## o-HfO2 [Pca21, orthorhombic], carbon incorporated on the oxygen sublattice neighboring an oxygen-site vacancy (C_{O}–V_{O}), charge +3, spin 1/2, on the O site with 3 Hf at a mean 2.10 Å and the O site with 4 Hf at a mean 2.18 Å, about C1 symmetry, nucleus: Hf with 6 O at 2.03 to 2.22 Å and 1 C at 2.32 Å, 2.32 Å from the atom with the most spin
DD-PBE0 on HSE06 geometries results
remark: the electron may be partly the host's own
Voronoi atomic spin population ρ: 0.017 electrons